Calculated properties

We ran SevenNet-0+D3(BJ) (machine-learned potential) on AlN [F-43m] and found that its energy relative to wurtzite is 14.52 meV atom⁻¹.